Computed values

double perovskite WCaSr₂O₆(001) slab in P2₁/c, No. 14, O termination above 2 Sr, from the bulk band edges / DFT (r2SCAN) / E_vac − E_VBM 4.83 eV
BiHP₄O₁₂(001) slab in P1̄, No. 2, O termination above O and PO, from the bulk band edges / DFT (r2SCAN) / E_vac − E_VBM 9.22 eV